Computed values

With DFT-r2SCAN, we obtain for Mg1 O6 Rh1 Te1 (P$\bar{3}$1c) a μ_0M_s of 0.12 T and a spin polarization P at the Fermi energy of -100 %.

With DFT-r2SCAN, we obtain for Cr1 S6 Sc3 (R$\bar{3}$) a bulk modulus B$_{0}$ of 70 GPa.

With DFT-HSE06, we obtain for TlCoOsO6 (P312) a largest unsigned sphere-projected magnetic moment among osmium sites of 0.85 Bohr magnetons.

With r2SCAN+U shifted to the HSE06 gap, we obtain for Ni1 O6 Sn1 Tl2 (C2) a refractive index along the b axis at 589 nm of 2.50, a n (λ = 589 nm, E at 49° to a) of 2.62 and a refractive index at 589 nm at 16° to the c axis of 2.71.